DFT results

| Crystal | Symmetry | Case | Method | Remark | Result |
|---|---|---|---|---|---|
| Al2InSi3C3N3 | P31m | - | WC | - | ΔH_f -0.60 eV per atom |
| LaNiGe2 | Cmcm | (001) surface, 4.2 Å film | PET-OMat-S (machine-learned potential) | - | surface energy per unit area 1.04 J m-2 |
| TiS2I2 | C2/m | neutral S vacancy (site 1 of 2), 30-atom cell, from the pure elements | r2SCAN+D3(BJ) | - | E_f 0.28 eV |
| SmNi2Ge2 (100) | I4/mmm | 4.1 Å thin film | BEEF-vdW | - | vacuum work function 4.07 eV |
| Sc2Mo2C3 (001) | C2/m | 15.5 Å thin film | DFT-r2SCAN | - | average distance from each atom to its closest neighbor 2.101 Å; film thickness (nucleus to nucleus) 13.70 Å; separation of the closest pair of atoms 1.922 Å |
| FePtNi2 | I-4m2 | - | r2SCAN+rVV10 | - | atomic volume 12.1 Å3/atom |
| HfTiV2Se8 | - | neutral Hf-on-V antisite in a sheet, 36-atom cell, from the pure elements | DFT-r2SCAN | doubtful: it includes the strain energy of another functional's geometry | E_f -1.63 eV |
| BaNi2SnSb | P4/nmm | neutral V_Ba, 30 atoms per supercell | DFT-HSE06 | - | density of states N(E) averaged over approximately E_F ± 0.4 eV 0.483 states/eV per atom |